HgBiBa₂O₆ [Fm3̄m, #225] / DFT-r2SCAN / calculated band gap 0.00 eV
IrSn₂O₆ [P4₂/mnm, #136] / DFT-HSE06 / calculated band gap 1.67 eV
PdZn₂O₃ [P4̄m2, #115] / DFT-r2SCAN / calculated band gap 0.15 eV
aluminum(I) oxide [Fmmm, #69] / HSE06+D3 / calculated band gap 0.00 eV